Simulation summary

* ordered W0.6Mo0.4Si2 (I4/mmm, tetragonal): LDA (VWN) electronic density of states near the Fermi level (within about 0.4 eV) 0.129 states/eV per atom
* K2PdS2, slab model of the (100) surface, thickness of about 9 Å, with substitution of the outermost K by Na: HSE12s (remark: doubtful: this k-mesh is coarse for a metal) vacuum work function 3.16 eV
* GeSi2 (P-4m2, tetragonal), Ge_Si^{0} defect (site 4 of 5), 48-atom host supercell: hybrid DFT (HSE06) computed maximum bandgap in the neighbourhood of the Fermi energy 1.008 eV, computed energy of the lowest unoccupied state relative to the highest occupied state 1.008 eV
* SiN2 (Pa-3), Ni substituting for N, 1 in 32: hybrid DFT (HSE06) (remark: doubtful) computed maximum bandgap in the neighbourhood of the Fermi energy 2.367 eV
* Hf4C3 (10-11) surface (R-3m, rhombohedral), 14.1 Å thick: DFT-PBEsol electronic density of states near the Fermi level (within about 0.2 eV) 0.590 states/eV per atom
* Y3Ni6Al2 (Im-3m, cubic), Sn_Al defect, 1/8 substitution: r2SCAN+SOC electronic density of states near the Fermi level (within about 0.4 eV) 0.628 states/eV per atom
* LaPdCuGa (11-20) surface (R3m, rhombohedral), 4.3 Å thick: DFT-PBEsol computed E_gap 0.00 eV
* ordered Mg0.2Cd0.8S0.6Se0.4 (P1, triclinic), Mg_Cd^{0} defect (next to 3 S and 1 Se), 30-atom simulation cell, with respect to the elemental phases: DFT (r2SCAN) E_f -1.57 eV
* Y6As2P3Bi (C2, monoclinic): PET-OMAD-S (machine-learned potential) polycrystalline transverse sound velocity 2.917 km s⁻¹, θ_D from elastic constants 334.6 K
* BaPtZn (P63/mmc), (11-20) surface, 6.6 Å film: optB88-vdW computed E_gap 0.00 eV
* BaIr (P6_3/mmc, hexagonal): BEEF-vdW electronic density of states near the Fermi level (within about 0.2 eV) 0.483 states/eV per atom, mean carrier speed at the Fermi energy 6.212 10⁵ m/s
* Ti5CuAl4 (P4/mmm, tetragonal), V_Cu^{0} defect, 40-atom simulation cell, with respect to the elemental phases: DFT (LDA) (remark: doubtful: it includes the strain energy of another functional's geometry) E_f 1.93 eV
* KFeFCl2 (P4/mmm), Cs substituting for K, 1 in 6: DFT-PBEsol computed maximum bandgap in the neighbourhood of the Fermi energy 1.406 eV, computed energy of the lowest unoccupied state relative to the highest occupied state 0.318 eV
* V4CrFe3 (P4/mmm, tetragonal), v_Fe^{0} defect (8-fold site), 32-atom host supercell: DFT (r2SCAN) (remark: doubtful) electronic density of states near the Fermi level (within about 0.4 eV) 0.787 states/eV per atom, spin polarization near the Fermi level 9.67 %, total magnetic moment per cell 4.421 μB, maximum spin magnetic moment on a single atom 1.886 μB
* Pd2PtSn2 (Cmc2_1, orthorhombic): DFT-PBEsol electronic density of states near the Fermi level (within about 0.2 eV) 0.364 states/eV per atom, Hill shear modulus 38.53 GPa, polycrystalline Young's modulus (Hill) 105.8 GPa, Voigt-Reuss-Hill Poisson ratio ν_VRH 0.373, polycrystalline P-wave velocity 3.933 km s⁻¹, polycrystalline transverse sound velocity 1.770 km s⁻¹
* LiAgC2 (11-20) surface (P-6m2, hexagonal), 5.6 Å thick: optB88-vdW (remark: doubtful: it includes the strain energy of another functional's geometry) E_surf 0.43 J m-2